Simulation summary

## thermal atomic layer deposition of Mo on the (110) face of molybdenum from dicarbonyl(η5-cyclopentadienyl)nitrosylmolybdenum and then H<sub>2</sub>O<sub>2</sub>, doses: 10 Pa for 2 s then 100 Pa for 10 s, with 5 s purges
a mean-field microkinetic model on rev-vdW-DF2 (worse than guessing on published processes) results
remark: this model missed its lab check; the model has no sink for the precursor's carbon, so any that stays limits growth; saturation is unsure, as dense layers rebuild the surface; no growth of Mo, with solid MoO2 favoured; that may be false, as this functional puts deposition too far uphill
net per-cycle Mo growth at 100 °C: 0.00 atoms/nm²
net per-cycle Mo growth at 200 °C: 0.00 atoms/nm²
net per-cycle Mo growth at 300 °C: 0.043 atoms/nm²